First-principles data

At the HISS + one-dimensional multiphonon theory with HSE06 coupling level, a Mo dopant on a Ti site in rutile (titania) (M_tot = 2 μ_B at q = 0, M_tot = 3 μ_B at q = -1, metastable state at q = 0) (remark: the carrier changes its orbital on the way; depends on the cell's size; from an extrapolated curve; other routes probably dominate; such values missed their lab check badly, and real capture can be far faster) shows a direct non-radiative multiphonon capture cross-section for electrons at 300 K, defect initially in charge state 0 of 4.8e-18 cm².